Computed values

the reaction cyclo[CH(CH2CH3)CH2CH2CH2CH2]* → cyclo[C(CH2CH3)CH2CH2CH2CH2]* + H* on Al-terminated Ni2Al3(10-11) by r2SCAN+rVV10//rev-vdW-DF2 (remark: not checked against measurements) -> energy change of the surface reaction, each species adsorbed on its own -0.27 eV
elementary step MoOBr3* + * → MoBr3* + O* on Mo5Si3(110) with Si termination by r2SCAN+rVV10//rev-vdW-DF2 (remark: this method puts whole depositions too far uphill) -> energy change of the surface reaction, each species adsorbed on its own -1.34 eV
O2(ads) → 2 O(ads) on Ru(10-15) with 8.9 preadsorbed O atoms per nm², 1.35 nm² cell by optB88-vdW//rev-vdW-DF2 (remark: not checked against measurements; the layer rearranges into a higher form than its reference, and a lower one may exist; the search may have missed a lower arrangement of the layer) -> energy change of the surface reaction, each species adsorbed on its own -2.17 eV
Ge(111), with one H on each top Ge atom, etch step (*Ge)2GeBr2 + Br2(g) → (*Ge)GeBr3 + *GeBr (Br2 breaking the Ge-Ge back bond; once the site has reacted with 1 HBr), 1.25 nm² cell by rev-vdW-DF2//r2SCAN+rVV10 (remark: not checked against measurements; a ligand bridges two atoms, which the equation doesn't show; other bonds change too) -> reaction energy from the separated reactants to the product -0.59 eV
reaction Ni(iPr-amd)* → Ni(CH3CH(CH3)NC(CH3)NC(CH3)CH3)* + H* on Al-terminated NiAl(100), iPr-amd: N,N'-diisopropylacetamidinate by optB88-vdW//rev-vdW-DF2 (remark: this method puts whole depositions too far uphill) -> energy change of the surface reaction, each species adsorbed on its own -0.22 eV
amorphous MgSiO3, reaction Si-O + HBr → Si-Br + H-O of one molecule with one Si-O bond, at one 1.62 Å bond picked as typical, with the attacked Si bonded to 4 O, and the leaving O to 1 Si and 2 Mg at angles of 100° and 141° to the bond by rev-vdW-DF2 on r2SCAN+rVV10 geometries (remark: the same calculation in r2SCAN+rVV10 missed its lab check on reaction energies; a learned potential made the glass; other bonds change too; the search is unsure in glasses with a metal; the molecule falls apart with no barrier; the attacked bond doesn't fully break; includes a lasting rearrangement of the glass) -> reaction energy ΔE referenced to the isolated molecule and the bare glass, negative if favorable 1.64 eV
Rh(1,5-cyclooctadiene)* + O* → Rh* + cyclo[CH(O)CH2CH2CHCHCH2CH2CH]* on the Rh(100) surface, cod: 1,5-cyclooctadiene by optB88-vdW//rev-vdW-DF2 (remark: this method puts whole depositions too far uphill) -> energy change of the surface reaction, each species adsorbed on its own 0.84 eV
hydroxylated α-cristobalite SiO2(101) with 4.9 single silanols per nm², reaction O-AlEt2* + O3 → O-AlEt(OOOEt)* (oxidant's insertion; following O-H* + AlEt3 → O-AlEt2* + C2H6; the grafted Al is bonded to one O and one OH of the surface), 1.63 nm² cell by r2SCAN+rVV10 (remark: not checked against measurements) -> reaction energy relative to the separated reactants -3.93 eV, energy of reaction from isolated reactants to product, at the best site identified -4.12 eV